Computed values

Q: What does HSE06 band edges on the r2SCAN+rVV10 line-up give for a shorted metal-ferroelectric-metal structure of Pca2_1 Hf₀.₅Zr₀.₅O₂(001) with Mo(110) as top and bottom electrodes (8 cation planes thick, ordered alloy, bcc Mo strained to fit the film, abrupt single-domain model, polarization counted from cubic fluorite, with Ta in place of all the outermost cations and 1/2 O added for each outermost cation at its top interface, polarized away from the top interface) (remark: this method missed its lab check)?
A: The electron barrier (interface that the polarization points away from) is 2.45 eV, the electron barrier (interface that the polarization points toward) is 1.90 eV, the hole barrier (interface that the polarization points away from) is 3.33 eV and the hole barrier (interface that the polarization points toward) is 3.89 eV.

Q: What does TASK on r2SCAN+rVV10 geometries give for a shorted capacitor of polar (Pca21) Hf0.5Zr0.5O2 (001) between W(110) electrodes (8 cation planes thick, ordered alloy, bcc W strained to fit the film, abrupt single-domain model, polarization counted from cubic fluorite, with 1/2 O added for each outermost cation at its top interface, polarized toward the top interface) (remark: the same calculation in HSE06 missed its lab check)?
A: The electron barrier (interface that the polarization points away from) is 1.84 eV, the electron barrier (interface that the polarization points toward) is 1.73 eV, the hole barrier (interface that the polarization points away from) is 3.50 eV and the hole barrier (interface that the polarization points toward) is 3.62 eV.

Q: What does PBEsol on r2SCAN+rVV10 geometries give for a shorted capacitor of polar (Pca21) Hf0.5Zr0.5O2 (001) between Ta(110) electrodes (8 cation planes thick, ordered alloy, bcc Ta strained to fit the film, abrupt single-domain model, polarization counted from cubic fluorite) (remark: the same calculation in HSE06 missed its lab check)?
A: The electron barrier (interface that the polarization points away from) is 1.03 eV, the electron barrier (interface that the polarization points toward) is 1.33 eV, the hole barrier (interface that the polarization points away from) is 3.03 eV and the hole barrier (interface that the polarization points toward) is 2.72 eV.

Q: What does RPBE on r2SCAN+rVV10 geometries give for wurtzite Ga₀.₆₇Sc₀.₃₃N(0001) sandwiched between short-circuited N-terminated WN(0001) electrodes (8 cation planes thick, ordered alloy with zigzag chains of the rarer cation, NiAs-type WN strained to fit the film, abrupt single-domain model) (remark: the same calculation in HSE06 missed its lab check; an electrode reconstructed)?
A: The electron barrier (interface that the polarization points away from) is 2.69 eV, the electron barrier (interface that the polarization points toward) is 2.24 eV, the hole barrier (interface that the polarization points away from) is 0.45 eV and the hole barrier (interface that the polarization points toward) is 0.91 eV.

Task: estimate the PBEsol with a finer k-mesh on r2SCAN+rVV10 geometries result for a shorted capacitor of wurtzite Al0.67Sc0.33N (0001) on Ti-ended TiN(111) and under Al(111) (8 cation planes thick, ordered alloy with zigzag chains of the rarer cation, rock-salt TiN and fcc Al strained to fit the film, abrupt single-domain model, polarized away from the top interface) (remark: the same calculation in HSE06 missed its lab check; the bottom electrode is strained by up to 5.6%; an electrode reconstructed).
Answer: electron barrier (interface that the polarization points away from) 0.88 eV, electron barrier (interface that the polarization points toward) 1.54 eV, hole barrier (interface that the polarization points away from) 2.09 eV and hole barrier (interface that the polarization points toward) 1.43 eV

Q: What does spin-polarized r2SCAN+rVV10 on geometries relaxed without spin give for a w-ZnO(0001) capacitor (Rh(111) electrodes, shorted, V = 0) (8 cation planes thick, fcc Rh strained to fit the film, abrupt single-domain model) (remark: the same calculation in HSE06 missed its lab check; carriers spilled into the film in r2SCAN+rVV10, so barriers and fields reflect a pinned band edge, not the interface)?
A: The electron barrier (interface that the polarization points away from) is -0.35 eV, the electron barrier (interface that the polarization points toward) is 0.35 eV, the hole barrier (interface that the polarization points away from) is 1.54 eV and the hole barrier (interface that the polarization points toward) is 0.84 eV.

Task: estimate the PBEsol with a finer k-mesh on r2SCAN+rVV10 geometries result for a short-circuited WN(0001)/ZrO₂(111)/WN(0001) capacitor with a polar Pca2_1 film and W-terminated electrodes (6 cation planes thick, NiAs-type WN strained to fit the film, abrupt single-domain model, polarization counted from cubic fluorite) (remark: the same calculation in HSE06 missed its lab check).
Answer: electron barrier (interface that the polarization points away from) 1.01 eV, electron barrier (interface that the polarization points toward) 1.54 eV, hole barrier (interface that the polarization points away from) 2.80 eV and hole barrier (interface that the polarization points toward) 2.27 eV

Task: estimate the TASK on r2SCAN+rVV10 geometries result for a shorted PbTiO₃ FeCAP (P4mm phase, (001) orientation) with SrO-terminated SrRuO₃(001) on both sides (17 cation planes thick, ending in TiO2, cubic perovskite SrRuO3 strained to fit the film, abrupt single-domain model) (remark: the same calculation in HSE06 missed its lab check; sensitive to spin; carriers spilled into the film in r2SCAN+rVV10, so barriers and fields reflect a pinned band edge, not the interface).
Answer: electron barrier (interface that the polarization points away from) 1.71 eV, electron barrier (interface that the polarization points toward) 0.09 eV, hole barrier (interface that the polarization points away from) 0.73 eV and hole barrier (interface that the polarization points toward) 2.35 eV

Task: estimate the r2SCAN+rVV10 result for a w-GaN(0001) capacitor (Ag(111) electrodes, shorted, V = 0) (8 cation planes thick, fcc Ag strained to fit the film, abrupt single-domain model) (remark: the same calculation in HSE06 missed its lab check; in GaN, electron barriers came out too high and hole barriers too low).
Answer: electron barrier (interface that the polarization points away from) 1.87 eV, electron barrier (interface that the polarization points toward) 1.00 eV, hole barrier (interface that the polarization points away from) 0.48 eV and hole barrier (interface that the polarization points toward) 1.35 eV

Q: What does PBEsol with a finer k-mesh on r2SCAN+rVV10 geometries give for a shorted Hf₀.₅Zr₀.₅O₂-based FeCAP (Pca21 phase, (111) orientation) with Rh(111) electrodes (8 cation planes thick, ordered alloy, fcc Rh strained to fit the film, abrupt single-domain model, polarization counted from cubic fluorite) (remark: the same calculation in HSE06 missed its lab check)?
A: The electron barrier (interface that the polarization points away from) is 1.80 eV, the electron barrier (interface that the polarization points toward) is 1.90 eV, the hole barrier (interface that the polarization points away from) is 2.22 eV and the hole barrier (interface that the polarization points toward) is 2.12 eV.

Task: estimate the PBEsol on r2SCAN+rVV10 geometries result for a tetragonal KNbO₃(001) thin film (space group P4mm) with aluminum (001) top and bottom electrodes shorted together (17 cation planes thick, ending in NbO2, fcc Al strained to fit the film, abrupt single-domain model) (remark: the same calculation in HSE06 missed its lab check; sensitive to the k-mesh; carriers spilled into the film in r2SCAN+rVV10, so barriers and fields reflect a pinned band edge, not the interface).
Answer: electron barrier (interface that the polarization points away from) -0.39 eV, electron barrier (interface that the polarization points toward) -0.36 eV, hole barrier (interface that the polarization points away from) 1.94 eV and hole barrier (interface that the polarization points toward) 1.91 eV

Task: estimate the PBEsol on r2SCAN+rVV10 geometries result for a tetragonal PbTiO₃(001) thin film (space group P4mm) with platinum (001) top and bottom electrodes shorted together (9 cation planes thick, ending in TiO2, fcc Pt strained to fit the film, abrupt single-domain model) (remark: the same calculation in HSE06 missed its lab check; the film is so thin that its interfaces distort its middle; a band edge is near the Fermi level in r2SCAN+rVV10, so carriers may spill into the film).
Answer: electron barrier (interface that the polarization points away from) 0.58 eV, electron barrier (interface that the polarization points toward) -0.03 eV, hole barrier (interface that the polarization points away from) 1.07 eV and hole barrier (interface that the polarization points toward) 1.68 eV

Q: What does LDA on r2SCAN+rVV10 geometries give for a TiN(001)/P4mm-PbTiO₃(001)/TiN(001) capacitor under short-circuit boundary conditions (17 cation planes thick, ending in TiO2, rock-salt TiN strained to fit the film, abrupt single-domain model) (remark: the same calculation in HSE06 missed its lab check; the electrode is strained by up to 8.1%; sensitive to the k-mesh; carriers spilled into the film in r2SCAN+rVV10, so barriers and fields reflect a pinned band edge, not the interface)?
A: The electron barrier (interface that the polarization points away from) is -0.03 eV, the electron barrier (interface that the polarization points toward) is -0.47 eV, the hole barrier (interface that the polarization points away from) is 1.56 eV and the hole barrier (interface that the polarization points toward) is 2.01 eV.

Q: What does LDA on r2SCAN+rVV10 geometries give for a w-Al₀.₆₇Sc₀.₃₃N(0001) capacitor (Al(111) electrodes, shorted, V = 0) (6 cation planes thick, ordered alloy with zigzag chains of the rarer cation, fcc Al strained to fit the film, abrupt single-domain model) (remark: the same calculation in HSE06 missed its lab check; the film is so thin that its interfaces distort its middle; an electrode reconstructed)?
A: The electron barrier (interface that the polarization points away from) is 0.64 eV, the electron barrier (interface that the polarization points toward) is 0.79 eV, the hole barrier (interface that the polarization points away from) is 2.09 eV and the hole barrier (interface that the polarization points toward) is 1.94 eV.

Q: What does PBEsol on r2SCAN+rVV10 geometries give for a short-circuited TiN(111)/Hf₀.₅Zr₀.₅O₂(001)/TiN(111) capacitor with a polar Pca2_1 film and Ti-terminated electrodes (8 cation planes thick, ordered alloy, rock-salt TiN strained to fit the film, abrupt single-domain model, polarization counted from cubic fluorite, with 1/2 F added for each outermost cation at its top interface, polarized away from the top interface) (remark: the same calculation in HSE06 missed its lab check)?
A: The electron barrier (interface that the polarization points away from) is 0.47 eV, the electron barrier (interface that the polarization points toward) is 0.47 eV, the hole barrier (interface that the polarization points away from) is 3.56 eV and the hole barrier (interface that the polarization points toward) is 3.56 eV.

Q: What does PBEsol on r2SCAN+rVV10 geometries give for a w-Al₀.₆₇Sc₀.₃₃N(0001) capacitor (Pt(111) electrodes, shorted, V = 0) (8 cation planes thick, ordered alloy with zigzag chains of the rarer cation, fcc Pt strained to fit the film, abrupt single-domain model, with Si in place of all the outermost cations at its top interface, polarized away from the top interface) (remark: the same calculation in HSE06 missed its lab check)?
A: The electron barrier (interface that the polarization points away from) is 1.43 eV, the electron barrier (interface that the polarization points toward) is 1.78 eV, the hole barrier (interface that the polarization points away from) is 1.27 eV and the hole barrier (interface that the polarization points toward) is 0.92 eV.